## AcH2 (actinium dihydride) (Fm-3m)
WC results
theoretical energy band gap: 0.0 eV

## ordered ZnSe0.5S0.5 (P-4m2), biaxially strained by +2% in the (001) plane
DFT-PBEsol results
theoretical energy band gap: 1.5 eV